Calculations on an In atom (bonded to 6 O; to 5 O without the defect; 2.64 Å from the defect) at interstitial H (charge -1; as a hydroxyl; nearest metals Zn at 2.5 Å, In at 2.6 Å, In at 2.6 Å, Zn at 2.9 Å and Ga at 3.0 Å) in In-Ga-Zn oxide (amorphous, 2:2:1 metal atomic ratio) with r2SCAN meta-GGA (remark: not checked against measurements; a learned potential made the glass; metals trap two of the electrons, and in HSE06 such forms are almost never as stable as charge +1; includes a lasting rearrangement of the glass; without the cell's charged background, about 0.2 eV higher per unit of positive charge; with the core hole its sign may differ) yield an In 1s binding energy shift in the initial-state approximation, relative to the In mean in the pristine film of -0.53 eV and an initial-state contribution to the In 1s binding energy shift, referenced to the same atom with no defect present of -0.12 eV. With r2SCAN meta-GGA, we obtain for an In atom (bonded to 5 O; 3.68 Å from the defect) at interstitial H (charge +1; as a hydroxyl; nearest metals In at 2.5 Å, In at 2.6 Å, In at 2.7 Å, In at 2.8 Å and In at 3.0 Å) in a-In₂O₃ (remark: not checked against measurements; a learned potential made the glass; without the cell's charged background, about 0.2 eV higher per unit of positive charge; with the core hole its sign may differ) an In 1s binding energy shift in the initial-state approximation, relative to the In mean in the pristine film of 0.24 eV and an initial-state contribution to the In 1s binding energy shift, referenced to the same atom with no defect present of -0.17 eV. With r2SCAN meta-GGA, we obtain for an In atom (bonded to 5 O; 3.55 Å from the defect) at an O vacancy holding one H (charge -1; as H on metal; the missing O was bonded to 2 In, 1 Ga and 1 Zn; nearest metals In at 2.1 Å, Ga at 2.1 Å, Zn at 2.2 Å, In at 2.3 Å and Zn at 3.3 Å) in amorphous InGaZnO4 (remark: not checked against measurements; a learned potential made the glass; it may ionize in a larger cell; metals trap two of the electrons, and in HSE06 such forms are almost never as stable as charge +1; without the cell's charged background, about 0.2 eV higher per unit of positive charge; with the core hole its sign may differ) an In 1s binding energy shift in the initial-state approximation, relative to the In mean in the pristine film of 0.11 eV and an initial-state contribution to the In 1s binding energy shift, referenced to the same atom with no defect present of 0.08 eV. Calculations on an In atom (bonded to 6 O; 4.00 Å from the defect) at an O vacancy holding two H (charge +2; as one H on metal and a hydroxyl; the missing O was bonded to 3 In and 1 Zn; nearest metals Zn at 1.9 Å, In at 2.0 Å, In at 2.3 Å, In at 2.9 Å and Zn at 3.7 Å) in In-Ga-Zn oxide (amorphous, 1:1:2 metal atomic ratio) with r2SCAN meta-GGA (remark: not checked against measurements; a learned potential made the glass; without the cell's charged background, about 0.2 eV higher per unit of positive charge; with the core hole its sign may differ) yield an In 1s binding energy shift in the initial-state approximation, relative to the In mean in the pristine film of 0.01 eV and an initial-state contribution to the In 1s binding energy shift, referenced to the same atom with no defect present of 0.29 eV. Calculations on an In atom (bonded to 6 O; 3.51 Å from the defect) at interstitial H (charge +1; as a hydroxyl; nearest metals In at 2.5 Å, In at 2.7 Å, Zn at 2.8 Å, In at 2.9 Å and In at 3.0 Å) in In-Ga-Zn oxide (amorphous, 5:1:3 metal atomic ratio) with r2SCAN meta-GGA (remark: not checked against measurements; a learned potential made the glass; without the cell's charged background, about 0.2 eV higher per unit of positive charge; with the core hole its sign may differ) yield an In 1s binding energy shift in the initial-state approximation, relative to the In mean in the pristine film of -0.01 eV and an initial-state contribution to the In 1s binding energy shift, referenced to the same atom with no defect present of 0.02 eV. With r2SCAN meta-GGA, we obtain for an In atom (bonded to 6 O; to 5 O without the defect; 2.56 Å from the defect) at interstitial H (charge -1; as a hydroxyl; nearest metals In at 2.6 Å, Ga at 2.7 Å, In at 2.7 Å, In at 2.7 Å and In at 2.8 Å) in In-Ga-Zn oxide (amorphous, 10:1:1 metal atomic ratio) (remark: not checked against measurements; a learned potential made the glass; it may ionize in a larger cell; metals trap two of the electrons, and in HSE06 such forms are almost never as stable as charge +1; without the cell's charged background, about 0.2 eV higher per unit of positive charge; with the core hole its sign may differ) an In 1s binding energy shift in the initial-state approximation, relative to the In mean in the pristine film of 0.35 eV and an initial-state contribution to the In 1s binding energy shift, referenced to the same atom with no defect present of 0.22 eV. Calculations on an In atom (bonded to 5 O; 3.94 Å from the defect) at interstitial H (charge +1; as a hydroxyl; nearest metals In at 2.6 Å, In at 2.7 Å, In at 2.8 Å, Ga at 2.9 Å and In at 3.5 Å) in amorphous oxide of In and Ga in the atomic ratio 3:1 with r2SCAN meta-GGA (remark: not checked against measurements; a learned potential made the glass; without the cell's charged background, about 0.2 eV higher per unit of positive charge; with the core hole its sign may differ) yield an In 1s binding energy shift in the initial-state approximation, relative to the In mean in the pristine film of 0.34 eV and an initial-state contribution to the In 1s binding energy shift, referenced to the same atom with no defect present of 0.08 eV. Calculations on an In atom (bonded to 5 O; 3.84 Å from the defect) at an O vacancy holding one H (charge +1; as H on metal; the missing O was bonded to 2 In and 2 Zn; nearest metals Zn at 2.0 Å, In at 2.1 Å, In at 2.4 Å, Zn at 2.6 Å and Zn at 3.1 Å) in In-Ga-Zn oxide (amorphous, 3:1:1 metal atomic ratio) with r2SCAN meta-GGA (remark: not checked against measurements; a learned potential made the glass; without the cell's charged background, about 0.2 eV higher per unit of positive charge; with the core hole its sign may differ) yield an In 1s binding energy shift in the initial-state approximation, relative to the In mean in the pristine film of 0.10 eV and an initial-state contribution to the In 1s binding energy shift, referenced to the same atom with no defect present of 0.02 eV. Calculations on an In atom (bonded to 6 O; 2.35 Å from the defect) at an O vacancy holding one H (charge -1; as H on metal; the missing O was bonded to 2 In and 2 Ga; nearest metals Ga at 1.8 Å, Ga at 2.2 Å, In at 2.3 Å, In at 2.3 Å and Ga at 3.4 Å) in In-Ga-Zn oxide (amorphous, 4:1:1 metal atomic ratio) with r2SCAN meta-GGA (remark: not checked against measurements; a learned potential made the glass; the structure isn't a minimum in HSE06; it may ionize in a larger cell; metals trap two of the electrons, and in HSE06 such forms are almost never as stable as charge +1; without the cell's charged background, about 0.2 eV higher per unit of positive charge; with the core hole its sign may differ) yield an In 1s binding energy shift in the initial-state approximation, relative to the In mean in the pristine film of 0.18 eV and an initial-state contribution to the In 1s binding energy shift, referenced to the same atom with no defect present of -0.12 eV. Calculations on an In atom (bonded to 6 O; 2.55 Å from the defect) at an O vacancy holding one H (charge -1; as H on metal; the missing O was bonded to 2 In, 1 Ga and 1 Zn; nearest metals In at 2.0 Å, Zn at 2.0 Å, Ga at 2.5 Å, In at 2.6 Å and Zn at 3.1 Å) in In-Ga-Zn oxide (amorphous, 1:3:6 metal atomic ratio) with r2SCAN meta-GGA (remark: not checked against measurements; a learned potential made the glass; the structure isn't a minimum in HSE06; metals trap two of the electrons, and in HSE06 such forms are almost never as stable as charge +1; includes a lasting rearrangement of the glass; without the cell's charged background, about 0.2 eV higher per unit of positive charge; with the core hole its sign may differ) yield an In 1s binding energy shift in the initial-state approximation, relative to the In mean in the pristine film of 0.05 eV and an initial-state contribution to the In 1s binding energy shift, referenced to the same atom with no defect present of 0.37 eV. With r2SCAN meta-GGA, we obtain for an In atom (bonded to 6 O; 3.37 Å from the defect) at interstitial H (charge +1; as a hydroxyl; nearest metals Ga at 2.4 Å, Ga at 2.7 Å, In at 2.7 Å, Zn at 2.8 Å and Ga at 2.9 Å) in In-Ga-Zn oxide (amorphous, 2:3:1 metal atomic ratio) (remark: not checked against measurements; a learned potential made the glass; without the cell's charged background, about 0.2 eV higher per unit of positive charge; with the core hole its sign may differ) an In 1s binding energy shift in the initial-state approximation, relative to the In mean in the pristine film of -0.03 eV and an initial-state contribution to the In 1s binding energy shift, referenced to the same atom with no defect present of 0.02 eV. With r2SCAN meta-GGA, we obtain for an In atom (bonded to 5 O; 3.98 Å from the defect) at an O vacancy holding two H (charge +2; as one H on metal and a hydroxyl; the missing O was bonded to 2 In, 1 Ga and 1 Zn; nearest metals Ga at 1.7 Å, In at 2.2 Å, Zn at 2.6 Å, In at 2.7 Å and Ga at 3.7 Å) in In-Ga-Zn oxide (amorphous, 1:3:2 metal atomic ratio) (remark: not checked against measurements; a learned potential made the glass; without the cell's charged background, about 0.2 eV higher per unit of positive charge; with the core hole its sign may differ) an In 1s binding energy shift in the initial-state approximation, relative to the In mean in the pristine film of 0.36 eV and an initial-state contribution to the In 1s binding energy shift, referenced to the same atom with no defect present of 0.04 eV.